Calculated properties

compound; system; functional; remark; result
gas-phase proton-transfer reaction MoOCl2I2 + HI → MoOClI3 + HCl; -; PW6B95-D3(BJ)//ωB97X-D3(BJ); the same calculation in ωB97M-V missed its lab check on transition metals' reaction enthalpies; reaction enthalpy at 298 K -16.9 kJ/mol
gas-phase ligand exchange Hf(N(CH3)2)3Cp + Si2H6 → HfH(N(CH3)2)2Cp + CH3N(CH3)SiH2SiH3; -; PW6B95-D3(BJ)//ωB97X-D3(BJ); not checked against measurements; reaction enthalpy at 298 K 47.1 kJ/mol
bimolecular gas-phase abstraction step NH2 + Nb(CH3)3Cl2 → NH3 + Nb(CH2)(CH3)2Cl2; -; r2SCAN-D4//ωB97X-D3(BJ); "the same calculation in ωB97M-V missed its lab check on transition metals' reaction enthalpies; a species has a lower, rearranged form"; reaction enthalpy at 298 K -44.4 kJ/mol
gas-phase abstraction Mo((CH3)3CN)2(N(CH3)2)2 + OH → Mo((CH3)3CN)2(CH3NCH2)(N(CH3)2) + H2O; -; PBE0-D3(BJ)//ωB97X-D3(BJ); the same calculation in ωB97M-V missed its lab check on transition metals' reaction enthalpies; reaction enthalpy at 298 K -124.2 kJ/mol
protolytic cleavage of a ligand from IrCl(CO)3 by CH3CH(CH3)OH yielding Ir(CH3CH(CH3)O)(CO)3 and HCl in the gas phase; -; ωB97M-V//ωB97X-D3(BJ); this method missed its lab check on transition metals' reaction enthalpies; "reaction enthalpy at 298 K 88.3 kJ/mol; Gibbs energy of reaction at 100 °C and 1 bar 99.4 kJ/mol; Gibbs energy of reaction at 200 °C and 1 bar 102.9 kJ/mol; Gibbs energy of reaction at 300 °C and 1 bar 106.4 kJ/mol; Gibbs energy of reaction at 400 °C and 1 bar 109.9 kJ/mol"
gas-phase reaction Mo(N(CH3)2)4 + SiH(NH2)3 → MoH(N(CH3)2)3 + Si(NH2)3(N(CH3)2); "second reactant: a molecular model of a hydride on nitride; surface modeled: silicon nitride"; ωB97M-V//ωB97X-D3(BJ); not checked against measurements; "reaction enthalpy at 298 K 6.3 kJ/mol; Gibbs energy of reaction at 100 °C and 1 bar -6.1 kJ/mol; Gibbs energy of reaction at 200 °C and 1 bar -9.4 kJ/mol; Gibbs energy of reaction at 300 °C and 1 bar -12.7 kJ/mol; Gibbs energy of reaction at 400 °C and 1 bar -16.0 kJ/mol"
gas-phase proton-transfer reaction SiHCl2F + HF → SiCl2F2 + H2; -; CCSD(T)//ωB97X-D3(BJ); -; reaction enthalpy at 298 K -132.2 kJ/mol
gas-phase reaction CoCp2 + Si(OH)3(Si(OH)3) → Co(Si(OH)3)Cp + Si(OH)3(cyclo[CHCHCHCHCH]); "second reactant: a molecular model of an oxygen vacancy, which is an Si-Si bond; surface modeled: silica"; PW6B95-D3(BJ)//ωB97X-D3(BJ); "not checked against measurements; a ground state's spin is unsure"; reaction enthalpy at 298 K 122.3 kJ/mol
gas-phase ligand exchange between Al(CH3)2Cl and SiH2I2 to form Al(CH3)ClI and SiH2ICH3; -; r2SCAN-D4//ωB97X-D3(BJ); not checked against measurements; reaction enthalpy at 298 K -72.9 kJ/mol
gas-phase reaction CH2CHNCCH2 → CH2CNH + C2H2; -; r2SCAN+rVV10//PBE0-D3(BJ); not checked against measurements; reaction enthalpy at 298 K 162.0 kJ/mol
the gas-phase silylation RhCl(PF3)2 + SiHCl3 → Rh(SiCl3)(PF3)2 + HCl; -; ωB97M-V//ωB97X-D3(BJ); "not checked against measurements; an atom bridges the metal and another atom in the product"; "reaction enthalpy at 298 K 1.2 kJ/mol; Gibbs energy of reaction at 100 °C and 1 bar 10.3 kJ/mol; Gibbs energy of reaction at 200 °C and 1 bar 13.4 kJ/mol; Gibbs energy of reaction at 300 °C and 1 bar 16.5 kJ/mol; Gibbs energy of reaction at 400 °C and 1 bar 19.6 kJ/mol"
the gas-phase oxidative addition Pt(CH2CHCH2)2 + HCl → PtH(CH2CHCH2)2Cl; -; ωB97M-V//ωB97X-D3(BJ); "this method missed its lab check on transition metals' reaction enthalpies; a species has a lower, rearranged form"; "reaction enthalpy at 298 K 17.3 kJ/mol; Gibbs energy of reaction at 100 °C and 1 bar 68.9 kJ/mol; Gibbs energy of reaction at 200 °C and 1 bar 82.8 kJ/mol; Gibbs energy of reaction at 300 °C and 1 bar 96.7 kJ/mol; Gibbs energy of reaction at 400 °C and 1 bar 110.6 kJ/mol"
oxidative addition Ru(tmm)(CO)2(g) + GeH4(g) → RuH(GeH3)(tmm)(CO)2(g); tmm: trimethylenemethane; PBE0-D3(BJ)//ωB97X-D3(BJ); "the same calculation in ωB97M-V missed its lab check on transition metals' reaction enthalpies; a species has a lower, rearranged form; the bond is only partly broken in the product"; reaction enthalpy at 298 K -111.4 kJ/mol
gas-phase proton-transfer reaction Ti(OH)Cl3 + H2O → Ti(OH)2Cl2 + HCl; -; ωB97M-V//ωB97X-D3(BJ); this method missed its lab check on transition metals' reaction enthalpies; "reaction enthalpy at 298 K 9.0 kJ/mol; Gibbs energy of reaction at 100 °C and 1 bar 16.7 kJ/mol; Gibbs energy of reaction at 200 °C and 1 bar 18.1 kJ/mol; Gibbs energy of reaction at 300 °C and 1 bar 19.3 kJ/mol; Gibbs energy of reaction at 400 °C and 1 bar 20.3 kJ/mol"
gas-phase protolysis Pt(CH3)(cod)(OH) + H2O → Pt(cod)(OH)2 + CH4; cod: 1,5-cyclooctadiene; PBE0-D3(BJ)//ωB97X-D3(BJ); the same calculation in ωB97M-V missed its lab check on transition metals' reaction enthalpies; reaction enthalpy at 298 K -8.4 kJ/mol
gas-phase ligand exchange MoO2(acac)2 + Al(CH3)3 → MoO2(acac)(CH3) + Al(acac)(CH3)2; acac: acetylacetonate; PW6B95-D3(BJ)//ωB97X-D3(BJ); not checked against measurements; reaction enthalpy at 298 K -132.8 kJ/mol
formation of Nb(SiHCl2)Cl4 from NbCl5 and SiHCl via gas-phase insertion; -; ωB97M-V//ωB97X-D3(BJ); "this method missed its lab check on transition metals' reaction enthalpies; an atom bridges the metal and another atom in the product"; "reaction enthalpy at 298 K -192.6 kJ/mol; Gibbs energy of reaction at 100 °C and 1 bar -132.2 kJ/mol; Gibbs energy of reaction at 200 °C and 1 bar -115.6 kJ/mol; Gibbs energy of reaction at 300 °C and 1 bar -99.0 kJ/mol; Gibbs energy of reaction at 400 °C and 1 bar -82.5 kJ/mol"
Ir(CH2CHCH2)(CO)2 + CH3CH2I → Ir(CH2CHCH2)(C2H5)I(CO)2 (gas phase, oxidative addition); -; r2SCAN-D4//ωB97X-D3(BJ); "the same calculation in ωB97M-V missed its lab check on transition metals' reaction enthalpies; the path may end in a higher isomer of the product"; reaction enthalpy at 298 K -80.6 kJ/mol
homogeneous gas-phase Nb((CH3)3CN)(N(CH3)2)3 + N2H4 reaction producing Nb((CH3)3CNH)(N(CH3)2)3(NH2NH); -; r2SCAN-D4//ωB97X-D3(BJ); not checked against measurements; reaction enthalpy at 298 K -46.8 kJ/mol
the gas-phase ligand exchange WO(CH3)F3 + Al(CH3)3 → WO(CH3)2F2 + Al(CH3)2F; -; CCSD(T)//ωB97X-D3(BJ); not checked against measurements; reaction enthalpy at 298 K -58.9 kJ/mol
gas-phase reaction Hf(CH3CH(CH3)O)4 + SiH3NHSiH3 → Hf(CH3CH(CH3)O)3(N(SiH3)2) + CH3CH(CH3)OH; "second reactant: a molecular model of an imide bridge; surface modeled: silicon nitride"; PW6B95-D3(BJ)//ωB97X-D3(BJ); not checked against measurements; reaction enthalpy at 298 K 33.6 kJ/mol
gas-phase proton-transfer reaction Ti(NH2)3Cl + NH3 → Ti(NH2)4 + HCl; -; CCSD(T)//ωB97X-D3(BJ); the same calculation in ωB97M-V missed its lab check on transition metals' reaction enthalpies; reaction enthalpy at 298 K 99.2 kJ/mol
the gas-phase protolysis SiCl(NH2)3 + NH3 → Si(NH2)4 + HCl; -; CCSD(T)//ωB97X-D3(BJ); -; reaction enthalpy at 298 K 38.1 kJ/mol
gas-phase abstraction Ru(Me-amd)2(CO)2 + OH → Ru(CH3NC(CH3)NCH2)(Me-amd)(CO)2 + H2O; Me-amd: N,N'-dimethylacetamidinate; ωB97M-V//ωB97X-D3(BJ); this method missed its lab check on transition metals' reaction enthalpies; "reaction enthalpy at 298 K -135.8 kJ/mol; Gibbs energy of reaction at 100 °C and 1 bar -135.9 kJ/mol; Gibbs energy of reaction at 200 °C and 1 bar -137.0 kJ/mol; Gibbs energy of reaction at 300 °C and 1 bar -138.3 kJ/mol; Gibbs energy of reaction at 400 °C and 1 bar -139.8 kJ/mol"